Simulation summary

| compound | case | functional | remark | transition level above valence band of orthorhombic HfO2 (+1/-1) [eV] |
|---|---|---|---|---|
| H atom in an interstitial position near the boundary between orthorhombic HfO2(100) and amorphous SiO2 | 0.8 Å into the amorphous SiO2 from interface 2, bonded to 1 O at charge +1, bonded to 2 Hf at charge -1 | DFT-r2SCAN | one site in one model; its depth differs with its charge; the same calculation in HSE06 missed its lab check | 3.87 |